According to r2SCAN+rVV10, the Sn(100)/C-terminated WC(0001) (tungsten carbide type) interface has an interfacial work of separation of 2.98 J/m2, a metal–substrate work of adhesion Wa (not exceeding 2σ_metal) of 1.19 J/m2, a contact angle (CA) of 0 deg and a separation between the metal and substrate slabs of 1.81 Å.

According to r2SCAN+rVV10, WSi2(001) deposited on PdGe(111) has an interfacial work of separation of 2.78 J/m2, a shortest film–substrate distance of 2.29 Å and a Φ(WSi2) − Φ(PdGe) of 0.0353 eV.

At the DFT (r2SCAN) level, La3MgN in Pm-3m shows an incompressibility of 58 GPa.

According to r2SCAN+rVV10 with HSE06 band edges, a film of InSb(110) on InGaAs2(112) [zincblende (110)] has a valence band offset ΔEv (positive if lower in InGaAs2) of 0.212 eV and a conduction band offset ΔEc (positive if lower in InGaAs2) of -0.258 eV.